First-principles data

Formula & Space group & Case & Method & Remark & Result \\
\hline
YAl3O6 & R-3 & - & r2SCAN+D3(BJ)-ATM & - & directionally averaged hole effective mass (harmonic mean) 1.381 m₀; highest Gamma-point phonon wavenumber of the calculated cell 729.5 1/cm \\
NaLi3TiS4 & P-43m & - & TASK & - & effective mass of electrons 2.65 m₀ \\
Pb3S2Se & P-3m1 & - & rMGGAC & doubtful & effective mass of electrons 0.17 m₀ \\
BaCdF4 & Cmcm & in the BaMgF4 lattice & PBEsol & - & lowest optical phonon frequency at Γ (imaginary shown as negative) -121.1 1/cm; average high-frequency dielectric constant 2.821; long-wavelength index of refraction (isotropic average) 1.680 \\